Computed values

[SOGGA] tetragonal Sc4TiIn5 intermetallic (P4/mmm), (101) facet, 9.3 Å thick film (remark: doubtful): workfunction = 3.57 eV
[HSE] monoclinic AgInSeTe (Cc): heat of formation = -0.48 eV per atom
[HSE06+D3(BJ)] trigonal Hf3TiS2Se6 (P3m1), Se-site Sb (site 4 of 6), 1 out of 18: substitutional energy = 2.92 eV
[HSE] trigonal hafnium molybdenum germanide (Hf5Mo5Ge6) (P321), Ge-site Si (next to 2 Ge, 5 Hf and 4 Mo), 1 out of 12: density of states N(E) averaged over approximately EF ± 0.4 eV = 0.464 states/eV per atom
[r²SCAN] trigonal Pt4Cu3Al3 intermetallic (P3m1), (11-20) facet, 4.2 Å thick film: workfunction = 4.84 eV
[GGA-PBEsol] orthorhombic Ga4Sb3As (Amm2): average volume per atom = 28.7 Å³/atom
[r2SCAN+D3(BJ)] 4Ha-tantalum diselenide: unit-cell edge length a = 3.448 Å, c-axis lattice parameter = 25.68 Å; vs experiment: a = 3.436 Å (4Ha)
[r2SCAN-L] MoAl4 (P1), Si substituting for Al (site 2 of 7), 1 in 24 (remark: doubtful: it includes the strain energy of another functional's geometry): substitutional energy = 0.24 eV